Simulation summary

compound & case & theory & remark & σ_ion (total, electron impact, 70 eV) [Å²] & σ_ion (total, electron impact, 100 eV) [Å²] & σ_ion (total, electron impact, 200 eV) [Å²] & σ_ion (total, electron impact, 500 eV) [Å²] & σ_ion (total, electron impact, 1000 eV) [Å²] \\
\hline
gaseous GeCl2(OtBu) & name: (tert-butoxo)dichlorogermanium & binary-encounter-Bethe (BEB) theory on G0W0 levels//ωB97X-D3(BJ) & not checked against measurements & 23.0 & 22.3 & 17.5 & 10.1 & 6.11 \\